TiIrO$_4$ [Cmmm] was studied in r²SCAN, where its quadrupole coupling size (Ir) equals 433 MHz and its highest NQR line (Ir) equals 227 MHz.

Within r²SCAN, CuAuIn$_2$S$_4$ [Fmm2] is found to have a quadrupole coupling size (Au) of 598 MHz and a highest NQR line (Au) of 307 MHz.

Within r²SCAN, TiAuSi$_2$ [Cmcm] is found to have a quadrupole coupling size (Au) of 224 MHz and a highest NQR line (Au) of 115 MHz.

Zr$_6$RuIr [I4/mmm] was studied in r²SCAN, where its quadrupole coupling size (Ir) equals 55.4 MHz and its highest NQR line (Ir) equals 27.7 MHz.